First-principles data

Calculations on the (10-10) surface of PtB [P-3m1] (ending in PtB over PtB) with r²SCAN yield a scalar surface stress ½ Tr f (positive if tensile) of 0.7 N/m.
Calculations on the (001) surface of MgZn3Te4 [I-42m] (ending in half a plane of Zn over 2 Te) with r²SCAN+rVV10 yield a scalar surface stress ½ Tr f (positive if tensile) of -0.1 N/m.
Calculations on the (10-10) face of hexagonal yttrium trihydride [#185] (terminated by H over YH, H and YH3) with r²SCAN yield a scalar surface stress ½ Tr f (positive if tensile) of 0.4 N/m.
With r²SCAN, we obtain for the (100) face of cubic HoPdBi [#216] (terminated by half a layer of Pd over HoBi) a scalar surface stress ½ Tr f (positive if tensile) of 0.7 N/m.
With r²SCAN, we obtain for the (11-20) surface of BaFe2Al9 [P6/mmm] (ending in half a plane of Al over 2 Al and BaFe2Al3) a scalar surface stress ½ Tr f (positive if tensile) of -0.1 N/m.
Calculations on the (11-20) surface of Mg3BN3 [P63/mmc] (ending in Mg3BN3 over Mg3BN3) with r²SCAN yield a scalar surface stress ½ Tr f (positive if tensile) of 0.0 N/m.
Calculations on the (112) surface of MgHgS2 [P-4m2] (ending in MgHgS2 over MgHgS2) with r²SCAN yield a scalar surface stress ½ Tr f (positive if tensile) of 0.1 N/m.
Calculations on the (101) face of tetragonal dicopper antimonide [#129] (terminated by Sb over Cu) with r²SCAN yield a scalar surface stress ½ Tr f (positive if tensile) of 0.4 N/m.
With r²SCAN, we obtain for the (20-1) face of monoclinic Ba3Fe2PtO9 [#12] (terminated by half a layer of BaO over FeO2, BaO and PtO2) a scalar surface stress ½ Tr f (positive if tensile) of -1.1 N/m.
Calculations on the (101) face of tetragonal LaFe2P2 [#139] (terminated by P over Fe) with r²SCAN yield a scalar surface stress ½ Tr f (positive if tensile) of -0.1 N/m.
Calculations on the (10-10) face of trigonal ErAl2Ge2 [#164] (terminated by half a layer of Er over AlGe) with r²SCAN yield a scalar surface stress ½ Tr f (positive if tensile) of 0.9 N/m.
Calculations on the (10-11) face of rhombohedral TiNb3O6 [#148] (terminated by O over O and Nb) with r²SCAN+U yield a scalar surface stress ½ Tr f (positive if tensile) of -0.2 N/m.
With r²SCAN, we obtain for the (110) surface of ZrNi4Ag [F-43m] (ending in half a plane of Ni over ZrNi2Ag) a scalar surface stress ½ Tr f (positive if tensile) of 1.9 N/m.
Calculations on the (110) face of monoclinic Fe6Ga5 [#12] (terminated by half a layer of Fe over FeGa) with r²SCAN yield a scalar surface stress ½ Tr f (positive if tensile) of 1.2 N/m.
With r²SCAN, we obtain for the (11-20) face of rhombohedral HfZr3Ru4 [#166] (terminated by HfZr3Ru4 over HfZr3Ru4) a scalar surface stress ½ Tr f (positive if tensile) of 3.2 N/m.
Calculations on the (110) surface of Ag2BeSiSe4 [I-4] (ending in half a plane of AgBe over Se) with r²SCAN yield a scalar surface stress ½ Tr f (positive if tensile) of -0.1 N/m.
Calculations on the (11-1) face of monoclinic Pt3Ge [#12] (terminated by Pt over PtGe) with r²SCAN yield a scalar surface stress ½ Tr f (positive if tensile) of 5.0 N/m.
Calculations on the (101) face of tetragonal Sc3Mg2 [#123] (terminated by ScMg over ScMg and 2 Sc) with r²SCAN yield a scalar surface stress ½ Tr f (positive if tensile) of 1.5 N/m.
With r²SCAN, we obtain for the (100) surface of BaCuO2(O2) [P-1] (ending in O over O and O) a scalar surface stress ½ Tr f (positive if tensile) of 0.3 N/m.
With r²SCAN+rVV10, we obtain for the (100) face of orthorhombic BaTeSe3 [#62] (terminated by Te over 3 Se) a scalar surface stress ½ Tr f (positive if tensile) of 0.2 N/m.
Calculations on the (011) surface of Ba3GaS4Br [Pnma] (ending in Br over Ba) with r²SCAN+rVV10 yield a scalar surface stress ½ Tr f (positive if tensile) of 0.2 N/m.
Calculations on the (100) surface of TiMnSi2 [Pbam] (ending in Ti3Si2 over 2 Si) with r²SCAN yield a scalar surface stress ½ Tr f (positive if tensile) of 0.6 N/m.
Calculations on the (10-10) face of hexagonal barium disilicide [#191] (terminated by half a layer of Ba over Si) with r²SCAN yield a scalar surface stress ½ Tr f (positive if tensile) of 1.4 N/m.
Calculations on the (110) face of cubic Laves phase erbium dialuminide (terminated by half a layer of Al over ErAl) with r²SCAN yield a scalar surface stress ½ Tr f (positive if tensile) of 0.8 N/m.
Calculations on the (0001) surface of K3YV2O8 [P-3m1] (ending in half a plane of K over O) with r²SCAN yield a scalar surface stress ½ Tr f (positive if tensile) of 0.1 N/m.
With r²SCAN, we obtain for the (010) face of orthorhombic MoCr2C [#63] (terminated by C over 2 Cr) a scalar surface stress ½ Tr f (positive if tensile) of 3.1 N/m.
With r²SCAN, we obtain for the (120) face of monoclinic Ca5Cu6O12 [#13] (terminated by 5 O over 2 O) a scalar surface stress ½ Tr f (positive if tensile) of 0.4 N/m.
With r²SCAN, we obtain for the (100) face of monoclinic YWN3 [#11] (terminated by N over Y) a scalar surface stress ½ Tr f (positive if tensile) of -0.3 N/m.
With r²SCAN, we obtain for the (100) face of tetragonal SrPd2GaAl [#129] (terminated by SrPd2GaAl over SrPd2GaAl) a scalar surface stress ½ Tr f (positive if tensile) of 0.7 N/m.
With r²SCAN+rVV10, we obtain for the (100) face of monoclinic Sn2SiS4 [#14] (terminated by Sn over S) a scalar surface stress ½ Tr f (positive if tensile) of 0.1 N/m.
With r²SCAN+rVV10, we obtain for the (001) surface of C18H12CuKN2O2 [P-1] (ending in H (out of CH) over H, H (out of CH), C, C, C, C (out of CH), 2 H, C, C (out of CH) and CH) a scalar surface stress ½ Tr f (positive if tensile) of 0.1 N/m.
Calculations on the (130) face of pinchite (Hg5O4Cl2) (terminated by Cl over HgO2) with r²SCAN yield a scalar surface stress ½ Tr f (positive if tensile) of 0.6 N/m.